Simulation summary

ωB97M-V/SMD//B3LYP-D4 run on the aqueous cleavage of the Si-Ge bond of Si(GeH3)(OH)F-GeH3 (a cluster model of SiGe) by HF2⁻, 3 further explicit waters, etchant at 1 mol/L, associative path (remark: this method missed its lab check) finished: electronic energy of the reactant complex relative to the separated reactants = -40.5 kJ/mol, electronic energy of the first transition state relative to the separated reactants (Si-F forms) = -40.1 kJ/mol, electronic energy of the first intermediate relative to the separated reactants (adduct) = -58.7 kJ/mol, electronic energy of the second intermediate relative to the separated reactants (with the bond broken and a new group on the center) = -38.8 kJ/mol, electronic energy of the third transition state relative to the separated reactants (H transfer) = -19.7 kJ/mol, electronic energy of the product complex relative to the separated reactants = -175.9 kJ/mol
ωB97M-V/SMD//B3LYP-D4 run on breaking of the Ge-O bond of GeH₃-OH by acid hydrolysis with H₃O⁺ as the aqueous etchant, 3 added explicit waters, c(etchant) = 1 mol/L, along the associative path (remark: this method missed its lab check) finished: electronic energy of the reactant complex relative to the separated reactants = -34.0 kJ/mol, electronic energy of the first transition state relative to the separated reactants (Ge-O forms and H transfer) = -15.1 kJ/mol, electronic energy of the intermediate relative to the separated reactants (adduct) = -39.9 kJ/mol, electronic energy of the second transition state relative to the separated reactants (Ge-O breaks and H transfer) = -15.2 kJ/mol, electronic energy of the product complex relative to the separated reactants = -33.2 kJ/mol
ωB97M-V/SMD//B3LYP-D4 run on the aqueous cleavage of the Si-C bond of SiF3-CH2OH (a cluster model of a low-k film, as made or after a plasma) by HF, 3 further explicit waters, etchant at 1 mol/L, associative path (remark: this method missed its lab check) finished: electronic energy of the reactant complex relative to the separated reactants = -28.9 kJ/mol, electronic energy of the first transition state relative to the separated reactants (Si-F forms and 2 H transfers) = -23.1 kJ/mol, electronic energy of the intermediate relative to the separated reactants (adduct) = -71.5 kJ/mol, electronic energy of the second transition state relative to the separated reactants (Si-O forms, Si-C breaks and 3 H transfers) = 71.3 kJ/mol, electronic energy of the product complex relative to the separated reactants = -177.4 kJ/mol
ωB97M-V/SMD//B3LYP-D4 run on Si-C bond-breaking step in wet etching of low-k SiCOH (modeled by the Si(CH₃)(OH)₂-CH₃ cluster) by aqueous HF₂⁻, 3 added explicit waters, c(etchant) = 1 mol/L, along the associative path (remark: this method missed its lab check) finished: electronic energy of the reactant complex relative to the separated reactants = -47.4 kJ/mol, electronic energy of the first transition state relative to the separated reactants (Si-F forms) = 7.0 kJ/mol, electronic energy of the intermediate relative to the separated reactants (adduct) = -1.3 kJ/mol, electronic energy of the second transition state relative to the separated reactants (Si-C breaks and H transfer) = 92.4 kJ/mol, electronic energy of the product complex relative to the separated reactants = -152.6 kJ/mol
ωB97M-V/SMD//B3LYP-D4 run on In–As bond oxidation in In(OH)₂(H₂O)-AsH₂ (InAs cluster model) by aqueous H₂O₂, 1 mol L⁻¹ etchant, stepwise oxidation mechanism, no extra explicit waters (remark: this method missed its lab check; includes the metal's uptake of water; the metal may hold too few waters) finished: electronic energy of the reactant complex relative to the separated reactants = -54.1 kJ/mol, electronic energy of the first intermediate relative to the separated reactants (with the bond whole and no new group other than water on the metal after the oxidant has split) = -275.1 kJ/mol, electronic energy of the second transition state relative to the separated reactants (2 H transfers) = -261.9 kJ/mol, electronic energy of the second intermediate relative to the separated reactants (with the bond whole and no new group other than water on the metal after the oxidant has split) = -299.0 kJ/mol, electronic energy of the third transition state relative to the separated reactants (In-O forms) = -285.0 kJ/mol, electronic energy of the third intermediate relative to the separated reactants (with the bond whole and a new group other than water on the metal after the oxidant has split) = -298.6 kJ/mol
ωB97M-V/SMD//B3LYP-D4 run on cleavage of the Si–Ge bond by aqueous OH⁻ in the SiH₂(GeH₃)-GeH₃ cluster model of SiGe, 4 added explicit waters, c(etchant) = 1 mol/L, along the associative path (remark: this method missed its lab check) finished: electronic energy of the reactant complex relative to the separated reactants = -23.8 kJ/mol, electronic energy of the first transition state relative to the separated reactants (Si-O forms) = -12.5 kJ/mol, electronic energy of the first intermediate relative to the separated reactants (adduct) = -37.0 kJ/mol, electronic energy of the second intermediate relative to the separated reactants (with the bond broken and a new group on the center) = -53.0 kJ/mol, electronic energy of the third transition state relative to the separated reactants (H transfer) = -19.5 kJ/mol, electronic energy of the product complex relative to the separated reactants = -108.9 kJ/mol
ωB97M-V/SMD//B3LYP-D4 run on reaction of Si(OH)₃-N(SiH₃)₂ (cluster model of silicon nitride) with H₂O₂ in water that cleaves the Si-N bond of the cluster while leaving the O-O bond of H₂O₂ intact, 3 added explicit waters, c(etchant) = 1 mol/L, along the associative path (remark: this method missed its lab check) finished: electronic energy of the reactant complex relative to the separated reactants = -47.1 kJ/mol, electronic energy of the first transition state relative to the separated reactants (Si-O forms and H transfer) = 13.1 kJ/mol, electronic energy of the first intermediate relative to the separated reactants (adduct) = 12.8 kJ/mol, electronic energy of the second transition state relative to the separated reactants (H transfer) = 33.1 kJ/mol, electronic energy of the second intermediate relative to the separated reactants (adduct) = -22.5 kJ/mol, electronic energy of the third transition state relative to the separated reactants (Si-N breaks) = -14.0 kJ/mol
ωB97M-V/SMD//B3LYP-D4 run on breaking of the Si-O bond by H2O attack on Si(CH₃)(OH)₂-OSiH₃ (a molecular model of low-k organosilicate) in aqueous media, in neat water with 4 additional explicit waters, associative route (remark: this method missed its lab check) finished: electronic energy of the reactant complex relative to the separated reactants = -48.7 kJ/mol, electronic energy of the first transition state relative to the separated reactants (Si-O forms and 2 H transfers) = 36.0 kJ/mol, electronic energy of the intermediate relative to the separated reactants (adduct) = 27.0 kJ/mol, electronic energy of the second transition state relative to the separated reactants (Si-O breaks and H transfer) = 39.2 kJ/mol, electronic energy of the product complex relative to the separated reactants = -33.6 kJ/mol
ωB97M-V/SMD//B3LYP-D4 run on H₃PO₄-mediated Si–N bond breaking with H₃O⁺ participation in the Si(NH₂)F₂-NHSiH₃ cluster model of SiN_x in aqueous media, 3 additional explicit water molecules, 1 M preassociated etchant, associative pathway (remark: this method missed its lab check) finished: electronic energy of the reactant complex relative to the separated reactants = -55.3 kJ/mol, electronic energy of the first intermediate relative to the separated reactants (adduct) = -112.4 kJ/mol, electronic energy of the second transition state relative to the separated reactants (H transfer) = -79.9 kJ/mol, electronic energy of the second intermediate relative to the separated reactants (adduct) = -123.7 kJ/mol, electronic energy of the third transition state relative to the separated reactants (Si-O forms) = -108.9 kJ/mol, electronic energy of the third intermediate relative to the separated reactants (adduct) = -176.2 kJ/mol
ωB97M-V/SMD//B3LYP-D4 run on aqueous cleavage of the Ge-Si bond of GeH2-Si on an edge of a ten-atom cage cut from silicon and capped with H, as on a (100) face, with Si elsewhere (a cluster model of SiGe) by water, 3 additional explicit water molecules, pure water, direct pathway without an adduct (remark: this method missed its lab check) finished: electronic energy of the reactant complex relative to the separated reactants = -24.0 kJ/mol, electronic energy of the intermediate relative to the separated reactants (with the bond broken and a new group on the center) = 125.1 kJ/mol, electronic energy of the second transition state relative to the separated reactants (H transfer) = 131.4 kJ/mol, electronic energy of the product complex relative to the separated reactants = 5.1 kJ/mol
ωB97M-V/SMD//B3LYP-D4 run on the aqueous cleavage of the Si-Si bond of SiF3-SiH2BH3⁻ (a cluster model of boron-doped silicon) by HF, 3 further explicit waters, etchant at 1 mol/L (remark: this method missed its lab check) finished: electronic energy of the reactant complex relative to the separated reactants = -24.1 kJ/mol, electronic energy of the product complex relative to the separated reactants = -157.0 kJ/mol
ωB97M-V/SMD//B3LYP-D4 run on H₃O⁺-assisted hydrolysis of Ti(OH)₃–OTi(OH)₃ (a cluster mimicking TiO₂) at the Ti–O bond in water, +1 explicit H2O, [etchant] = 1 M, hydrolytic route (remark: this method missed its lab check; includes the metal's uptake of water; the metal may hold too few waters; with so few waters the separated reactants lie too high, so the etchant seems too reactive; forms with a further bridge, which can be much lower, were left out) finished: electronic energy of the reactant complex relative to the separated reactants = -98.4 kJ/mol, electronic energy of the transition state relative to the separated reactants (Ti-O breaks) = -55.3 kJ/mol, electronic energy of the product complex relative to the separated reactants = -58.4 kJ/mol
ωB97M-V/SMD//B3LYP-D4 run on the aqueous cleavage of the Si-C bond of Si(OH)2-CH2 in the ring Si(OH)2CH2(SiH2CH2) (a cluster model of SiC or SiCO) by HF2⁻, 3 further explicit waters, etchant at 1 mol/L, associative path (remark: this method missed its lab check) finished: electronic energy of the reactant complex relative to the separated reactants = -44.7 kJ/mol, electronic energy of the first transition state relative to the separated reactants (Si-F forms) = -11.5 kJ/mol, electronic energy of the intermediate relative to the separated reactants (adduct) = -20.7 kJ/mol, electronic energy of the second transition state relative to the separated reactants (Si-C breaks and 2 H transfers) = 5.5 kJ/mol, electronic energy of the product complex relative to the separated reactants = -232.2 kJ/mol
ωB97M-V/SMD//B3LYP-D4 run on reaction of the F⁻ anion with Zr(OH)F₂–OZr(OH)₃ (model compound for ZrO₂) that cleaves the Zr–O linkage in water, 3 additional explicit water molecules, 1 M etchant, pathway in which the metal first binds the incoming group (remark: this method missed its lab check; includes the metal's uptake of water; the metal may hold too few waters; forms with a further bridge, which can be much lower, were left out) finished: electronic energy of the reactant complex relative to the separated reactants = -155.2 kJ/mol, electronic energy of the first transition state relative to the separated reactants (Zr-F forms and H transfer) = -116.8 kJ/mol, electronic energy of the first intermediate relative to the separated reactants (with the bond whole and a new group other than water on the metal) = -202.2 kJ/mol, electronic energy of the second transition state relative to the separated reactants (H transfer) = -147.3 kJ/mol, electronic energy of the second intermediate relative to the separated reactants (with the bond whole and a new group other than water on the metal) = -206.1 kJ/mol, electronic energy of the third transition state relative to the separated reactants (Zr-O breaks) = -150.4 kJ/mol